Computed values

CdTiWO6 (P312) / r2SCAN meta-GGA / calculated smallest direct gap 3.133 eV